* isolated slab with 5 metal-atom layers built from bulk ferroelectric Pca21 Hf0.5Zr0.5O2 in the (111) orientation, 3 NH3 adsorbed for every 45 Å² of each face, alternately stacked Hf and Zr planes, polar direction parallel to c: r2SCAN on r2SCAN+rVV10 geometries (remark: not checked against measurements; includes the effect of the field from its faces' net charge) excess energy per surface area (mean of both faces, relative to the crystal and free NH3 at 0 K) 0.445 J/m², energy relative to the bulk monoclinic (P21/c) phase and free NH3 at 0 K 180.8 meV per cation, energy change from the bare film (per NH3 taken up, negative if favorable) -0.914 eV
* slab model of the orthorhombic Pbcn ZrO2 (011) surface (free-standing, 8 cation layers), indexing cell: 5.0 × 5.6 × 5.2 Å, adsorbates: none: one-shot HSE06 on r2SCAN+rVV10 orbitals and geometries (remark: not checked against measurements; the Pbcn crystal isn't quite a minimum; the film left that phase as it relaxed, and what it became depends on the search) excess energy per surface area (mean of both faces, relative to the crystal) 1.527 J/m², energy relative to the bulk monoclinic (P21/c) phase 566.5 meV per cation
* a free-standing (001) film of 2 cation layers cut from polar orthorhombic (Pca21) HfO2, polar axis c, with 2 × (O replaced by 2 F) on each face per 26 Å² cell, faces named by its polarization as cut: LDA on r2SCAN+rVV10 geometries (remark: not checked against measurements; the film left that phase as it relaxed, and what it became depends on the search) excess energy per surface area (mean of both faces, relative to the crystal and free HF and H2O at 0 K) -1.516 J/m², energy relative to the bulk monoclinic (P21/c) phase and free HF and H2O at 0 K -1190.9 meV per cation, vacuum level at the polarization's positive face minus that at its negative face 0.00 eV